DFT results

Q: What does r2SCAN, harmonic give for Fe4Be21B3 in R-3m?
A: The r2SCAN wavenumber of the lowest Γ-point optical phonon (negative when imaginary) is 61 1/cm, the r2SCAN maximum zone-center phonon frequency without the nonanalytic correction is 992 1/cm, the lowest cell-doubling phonon frequency (r2SCAN, negative if imaginary) is 31 1/cm, the most negative vibrational frequency with the r2SCAN meta-GGA (0 if all frequencies are real) is 0 1/cm, the maximum phonon wavenumber at the r2SCAN level is 992 1/cm and the first moment of the normalized r2SCAN phonon density of states is 493 1/cm.

Task: estimate the r2SCAN, harmonic result for PbBiOF$_{3}$ in P4/nmm.
Answer: r2SCAN wavenumber of the lowest Γ-point optical phonon (negative when imaginary) 32 1/cm, r2SCAN maximum zone-center phonon frequency without the nonanalytic correction 483 1/cm, lowest cell-doubling phonon frequency (r2SCAN, negative if imaginary) 19 1/cm, most negative vibrational frequency with the r2SCAN meta-GGA (0 if all frequencies are real) 0 1/cm, maximum phonon wavenumber at the r2SCAN level 496 1/cm and first moment of the normalized r2SCAN phonon density of states 180 1/cm

Task: estimate the r2SCAN, harmonic result for CaMgMo2N4 in P-3m1.
Answer: r2SCAN wavenumber of the lowest Γ-point optical phonon (negative when imaginary) 119 1/cm, r2SCAN maximum zone-center phonon frequency without the nonanalytic correction 783 1/cm, lowest cell-doubling phonon frequency (r2SCAN, negative if imaginary) 74 1/cm, most negative vibrational frequency with the r2SCAN meta-GGA (0 if all frequencies are real) 0 1/cm, maximum phonon wavenumber at the r2SCAN level 784 1/cm and first moment of the normalized r2SCAN phonon density of states 433 1/cm

Task: estimate the r2SCAN, harmonic result for Cu$_{8}$Si in Fm$\bar{3}$m.
Answer: r2SCAN wavenumber of the lowest Γ-point optical phonon (negative when imaginary) 69 1/cm, r2SCAN maximum zone-center phonon frequency without the nonanalytic correction 287 1/cm, lowest cell-doubling phonon frequency (r2SCAN, negative if imaginary) 48 1/cm, most negative vibrational frequency with the r2SCAN meta-GGA (0 if all frequencies are real) 0 1/cm, maximum phonon wavenumber at the r2SCAN level 287 1/cm and first moment of the normalized r2SCAN phonon density of states 176 1/cm